WC gives the (100) surface plane of CaNi2Ga2 [P4/nmm] (t_film = 6.2 Å) a specific surface energy of 1.4 J/m^2.
PBEsol predicts that HfSe4 [P4/mcc] has a Debye temperature from elastic wave velocities of 251.5 K.
HSE12 gives a (100) surface slab of LaIrSn3 (ca. 10 Å thick, in the ordered crystal's own setting, outermost Sn sites occupied by Ge) a work function Φ of 4.0 eV.
PET-MAD-S 1.6 (machine-learned potential) predicts that HfNbPt14 [Cmmm] has a mean atomic volume of 16 Å³ per atom.
AM05 gives Zn_i^0 in Ba2Zn6Sn3 [P31m] (relative to the pure elements, supercell of 33 atoms) (remark: doubtful: it includes the strain energy of another functional's geometry) a defect formation energy of -0.1 eV.
MS1 predicts that Va_Y^0 in YVN2 [P63/mmc] (relative to the pure elements, supercell of 32 atoms) has a defect formation energy of 4.1 eV.
BEEF-vdW gives the (111) surface plane of Nb2Ru6B [Fm-3m] (t_film = 13.6 Å) a density of states N(E) averaged over approximately E_F ± 0.2 eV of 0.972 states/eV per atom.
r2SCAN+SOC predicts that a neutral Mg vacancy (site 2 of 2) in Mg2RhBiO6 [R3] (40-atom cell, from the pure elements) (remark: doubtful: it includes the strain energy of another functional's geometry) has a defect formation energy of 7.2 eV.
r2SCAN gives Ti2Cr2C3N [R-3m] a density of states N(E) averaged over approximately E_F ± 0.2 eV of 0.442 states/eV per atom.
r2SCAN+rVV10 predicts that Vac_Se^0 (site 4 of 4) in PtSeTe [P3m1] (calculated in a cell of 36 atoms) has a mean radial shift ⟨Δr⟩ of the defect's first neighbours (negative if inward) of 0.032 Å and a largest displacement of a host atom of 0.203 Å.
r2SCAN predicts that the (10-10) surface plane of CaPtSn [P-62m] (t_film = 12.7 Å) has an average distance from each atom to its closest neighbor of 2.826 Å, a z_max − z_min of the slab's atomic positions of 11.41 Å and a minimum interatomic distance of 2.683 Å.
HSE06 gives Cu_Zn in YZnGe [P63/mmc] (on 1 of 12 sublattice sites) a density of states N(E) averaged over approximately E_F ± 0.4 eV of 0.176 states/eV per atom.
HISS+SOC predicts that the (11-20) surface of Ba4SiGe [R-3m] (13.9 Å film) has a calculated minimum direct band gap of 0.240 eV.
BLYP gives Ti substituting for Cr in WCr2 [Fd-3m] (1 in 16) a density of states N(E) averaged over approximately E_F ± 0.4 eV of 1.265 states/eV per atom.
TM gives Ta_i^0 in Ta2Ni5 [C2/c] (28-atom simulation cell, Ni-rich chemical potentials) (remark: doubtful: it includes the strain energy of another functional's geometry) a defect formation energy of 6.1 eV.
PET-OMat-S (machine-learned potential) predicts that La3Fe2N3P2 [I4/mmm] has a formation energy of -1.3 eV per atom.